DFT-r2SCAN run on orthorhombic KNa4GaO4 [Pbca] finished: mean Bader charge (K) = 0.80 e, mean Bader charge (Na) = 0.85 e, mean Bader charge (Ga) = 1.75 e, mean Bader charge (O) = -1.49 e